First-principles data

HfVCd [I4mm] by DFT (PBEsol) → E_f 0.17 eV atom⁻¹
wurtzite mercury telluride, in the CdTe lattice by PBEsol+D3(BJ) → Hill-averaged shear modulus G_H 12.71 GPa, E_VRH 35.46 GPa, second-order elastic constant C11 74.10 GPa, second-order elastic constant C33 85.38 GPa, second-order elastic constant C44 10.92 GPa, v_t (polycrystal) 1.245 km/s; vs measured: unstrained HgTe (F-43m): shear modulus = 14.6 GPa (290 K, Hill average from single-crystal stiffnesses), Young's modulus = 39.4 GPa (290 K, Hill average from single-crystal stiffnesses)
trigonal alumina (Al2O3) [P3121] by GLLB-SC → theoretical band gap 7.18 eV; vs measured: Al2O3 (hR10, R-3c): band gap = 8.7 eV (ceramic, >99% purity)
monoclinic ordered Sn0.5Si2.5C [Cm], under biaxial strain of +1.5% in the (001) plane by DFT (r2SCAN) → cell parameter a 12.23 Å, b-axis length 3.609 Å, c-axis lattice parameter 6.150 Å, density 3.523 g/cm³, average nearest-neighbor distance 2.055 Å, shortest Si–X distance (X in the first shell) 1.914 Å